Crystal, Space group, Theory, Nearest-neighbour Pt–Au distance [Å], Nearest-neighbour Pt–In distance [Å]
PtAuIn₂, "P-3m1, no. 164", r²SCAN, 2.74, 2.76